Calculated properties

crystal & functional & remark & high-frequency dielectric constant & static dielectric constant \\
\hline
amorphous Si-Ti-O (cation ratio Si:Ti = 75:25) & r2SCAN+rVV10 & a learned potential made the glass & 2.56 & 5.30 \\
amorphous hafnium silicon lutetium aluminum oxide (Si/(Hf+Si+Lu+Al) = 0.23, Lu/(Hf+Si+Lu+Al) = 0.14, Al/(Hf+Si+Lu+Al) = 0.13) & r2SCAN+rVV10 & a learned potential made the glass & 3.58 & 13.5 \\
amorphous SiBON (35.6 at.% Si, 6.8 at.% B, 9.8 at.% O and 47.8 at.% N) & r2SCAN+rVV10 & a learned potential made the glass & 3.80 & 7.61 \\
amorphous Se-Ge-Sb-As (26 at.% Ge, 13 at.% Sb and 5 at.% As, balance Se) & r2SCAN+rVV10 & a learned potential made the glass & 9.44 & 16.8 \\